Calculated properties

W4C3 [R-3m], on the lattice of V4C3
functional: MACE-MPA-0 (machine-learned potential)
Voigt–Reuss–Hill shear modulus: 266.3 GPa
Young's modulus (Voigt–Reuss–Hill average): 712.4 GPa
second-order elastic constant C<sub>11</sub>: 1061 GPa
second-order elastic constant C<sub>12</sub>: 484.7 GPa
second-order elastic constant C<sub>13</sub>: 610.2 GPa
second-order elastic constant C<sub>33</sub>: 1048 GPa

AuSi [P63/mmc]
functional: DFT (r2SCAN)
second-order elastic constant C<sub>13</sub>: 80.05 GPa
second-order elastic constant C<sub>33</sub>: 231.7 GPa
second-order elastic constant C<sub>44</sub>: 9.24 GPa
Poisson's ratio (Voigt–Reuss–Hill average): 0.419
longitudinal sound velocity v<sub>l</sub> (polycrystalline): 3.727 km s⁻¹
aggregate shear-wave velocity V<sub>S</sub>: 1.393 km s⁻¹

Hg<sub>2</sub>S<sub>7</sub>Zn<sub>5</sub> [I-4m2]
functional: DFT (r2SCAN)
cell volume per atom: 21.2 A^3/atom

Al<sub>2</sub>MoTi<sub>3</sub> [P-3m1], +1.5% [0001] uniaxial strain
functional: DFT-PBEsol
computed band gap E<sub>g</sub>: 0.00 eV

AuScTe<sub>2</sub> [R-3m]
functional: DFT-PBEsol
enthalpy of formation: -0.55 eV per atom

hexagonal delafossite CuO<sub>2</sub>Y
functional: r2SCANh
absorption edge at α = 10 μm⁻¹: 3.887 eV
reflectance R at λ = 589 nm: 13.29 %
RI at 589 nm: 2.148
extinction coefficient κ (λ = 589 nm): 0.000
RI at 193 nm: 1.790
extinction coefficient κ (λ = 193 nm): 0.434

C<sub>7</sub>Si<sub>9</sub> [P3m1]
functional: hybrid DFT (HSE06)
remark: doubtful: it includes the strain energy of another functional's geometry
enthalpy of formation: 0.54 eV per atom

Ge<sub>4</sub>Ir<sub>3</sub> [R-3m]
functional: vdW-DF-cx
average DOS within approximately ±0.2 eV of the Fermi level: 0.366 states/eV per atom

GdScP2 [R-3m]
functional: MACE-MPA-0 (machine-learned potential)
cell volume per atom: 21.0 A^3/atom

AgLiO<sub>4</sub>W [I-4]
functional: DFT-PBEsol
Voigt–Reuss–Hill shear modulus: 9.82 GPa
Young's modulus (Voigt–Reuss–Hill average): 27.17 GPa
second-order elastic constant C<sub>11</sub>: 45.72 GPa
second-order elastic constant C<sub>12</sub>: 28.46 GPa
second-order elastic constant C<sub>13</sub>: 40.34 GPa

La3CuPbS7 [P63]
functional: SevenNet-0 (machine-learned potential)
cell volume per atom: 24.4 A^3/atom

Cr<sub>2</sub>N<sub>4</sub>TiV [Pmmm], at p = 2 GPa
functional: DFT-PBEsol
remark: doubtful
net magnetic moment μ: 0.51 μ_B/atom